First-principles data

Compound & Space group & System & Method & Calculated band gap [eV] \\
\hline
Ga₂SSe & R3m, rhombohedral & (0001) plane strained biaxially by +2% & HSE06@PBE & 1.6 \\
AlAs₈Ga₄In₃ & Pm, monoclinic & - & B1WC & 0.7 \\